Calculated properties

| Formula | Space group | System | Theory | Remark | A_iso(¹³⁹La) [MHz] | Lanthanum-139 axial hyperfine parameter b (with A∥ = a + 2b) [MHz] |
|---|---|---|---|---|---|---|
| hexagonal La2O3 | P-3m1 | vacancy of O next to a vacancy of O, charge -2, spin 1, on the O site with 6 La at a mean 2.73 Å and the O site with 4 La at a mean 2.39 Å, about Cs symmetry, nucleus: La with 6 O at 2.35 to 2.77 Å, 3.74 Å from the atom with the most spin | hybrid DFT (HSE06) | hardly checked against measurements for such a metal; the orbital term is left out, and may be large; the isotropic part lacks core polarization | 59.9 | 7.78 |